First-principles data

cubic gallium antimonide
functional: PBEsol
longitudinal sound velocity vl (polycrystalline): 4.084 km/s
transverse sound velocity vt of the polycrystalline aggregate: 2.348 km/s
θD from elastic constants: 254.0 K
experiment: longitudinal speed of sound 4.26 km/s (298 K), transverse speed of sound 2.52 km/s, Debye temperature 265 K